formula; symmetry; method; result
Pd1 Te4 V2; I41/amd; r2SCAN+rVV10; absolute value of the spin moment μS at the V site (SOC included) 2.02 Bohr magnetons
Mn3 W4; P6/mmm; r2SCAN; absolute value of the spin moment μS at the Mn site (SOC included) 2.46 Bohr magnetons
B2 Ca1 O6 Pu1; R-3; r2SCAN+U; "absolute value of the spin moment μS at the Pu site (SOC included) 3.44 Bohr magnetons; total ms (with SOC) 3.85 μB per formula unit"
Co1 F6 Pt1; R-3; r2SCAN+U; "absolute value of the spin moment μS at the Co site (SOC included) 2.64 Bohr magnetons; total ms (with SOC) 2.99 μB per formula unit"
Bi1 U1; R-3m; r2SCAN+rVV10; "absolute value of the spin moment μS at the U site (SOC included) 2.58 Bohr magnetons; total ms (with SOC) 2.83 μB per formula unit"
Bi1 Cl6 K1 V1; P-31c; r2SCAN+U+rVV10; "absolute value of the spin moment μS at the V site (SOC included) 2.50 Bohr magnetons; total ms (with SOC) 2.99 μB per formula unit"
B2 Co1 Ir5 Sc2; P4/mbm; r2SCAN; "absolute value of the spin moment μS at the Co site (SOC included) 2.31 Bohr magnetons; total ms (with SOC) 0.01 μB per formula unit"
La2 Pt1 Rh1 Si4; Amm2; r2SCAN; "absolute value of the spin moment μS at the Rh site (SOC included) 0.32 Bohr magnetons; total ms (with SOC) 0.61 μB per formula unit"
I6 Pu1 Sn2; C2/m; r2SCAN+rVV10; "absolute value of the spin moment μS at the Pu site (SOC included) 5.35 Bohr magnetons; total ms (with SOC) 5.82 μB per formula unit"
Au1 Pd4 Pt3; C2/m; r2SCAN; "absolute value of the spin moment μS at the Pd site (SOC included) 0.00 Bohr magnetons; absolute value of the spin moment μS at the Pt site (SOC included) 0.00 Bohr magnetons; total ms (with SOC) 0.00 μB per formula unit"
Ni14PtSn; Amm2; r2SCAN; "absolute value of the spin moment μS at the Pt site (SOC included) 0.17 Bohr magnetons; total ms (with SOC) 9.78 μB per formula unit"
Ac2 Nb1 O6 V1; R-3; r2SCAN+U; "absolute value of the spin moment μS at the Nb site (SOC included) 0.35 Bohr magnetons; absolute value of the spin moment μS at the V site (SOC included) 2.09 Bohr magnetons; total ms (with SOC) 2.00 μB per formula unit"
Pu2ON; R-3m; r2SCAN; "absolute value of the spin moment μS at the Pu site (SOC included) 4.23 Bohr magnetons; absolute value of the spin moment μS at the N site (SOC included) 0.21 Bohr magnetons"
As2 Ni1 U1; P4/nmm; r2SCAN; absolute value of the spin moment μS at the U site (SOC included) 1.98 Bohr magnetons
Au1 F6 Sr1; C2/m; r2SCAN; absolute value of the spin moment μS at the Au site (SOC included) 0.40 Bohr magnetons
Cs1 Ni1 Pu1 S3; Cmcm; r2SCAN+rVV10; "absolute value of the spin moment μS at the Ni site (SOC included) 1.02 Bohr magnetons; absolute value of the spin moment μS at the Pu site (SOC included) 4.01 Bohr magnetons; total ms (with SOC) 2.85 μB per formula unit"
Mn1 Pb1 Rh2; Fm-3m; r2SCAN; "absolute value of the spin moment μS at the Rh site (SOC included) 0.47 Bohr magnetons; absolute value of the spin moment μS at the Mn site (SOC included) 4.08 Bohr magnetons; total ms (with SOC) 5.02 μB per formula unit"
Hf1 Mn2 Se6; C2/m; r2SCAN+rVV10; absolute value of the spin moment μS at the Mn site (SOC included) 3.23 Bohr magnetons
Cs2TlMn2Cl7; I4/mmm; r2SCAN+U+rVV10; absolute value of the spin moment μS at the Mn site (SOC included) 4.45 Bohr magnetons
Pb1 Pu1 Rb2 Se4; P2/m; r2SCAN+rVV10; absolute value of the spin moment μS at the Pu site (SOC included) 4.03 Bohr magnetons
Br6 Tl2 W1; I4/m; r2SCAN+U+rVV10; absolute value of the spin moment μS at the W site (SOC included) 1.35 Bohr magnetons
Tl2Mn3S6; C2/m; r2SCAN; "absolute value of the spin moment μS at the Mn site (SOC included) 3.60 Bohr magnetons; total ms (with SOC) 10.98 μB per formula unit"
Pu1 Rb2 S4 U1; P2/m; r2SCAN+rVV10; "absolute value of the spin moment μS at the U site (SOC included) 2.32 Bohr magnetons; absolute value of the spin moment μS at the Pu site (SOC included) 4.67 Bohr magnetons; total ms (with SOC) 7.73 μB per formula unit"
Br6 Rb1 Tl1 U1; P-31c; r2SCAN+U; "absolute value of the spin moment μS at the U site (SOC included) 1.85 Bohr magnetons; total ms (with SOC) 1.90 μB per formula unit"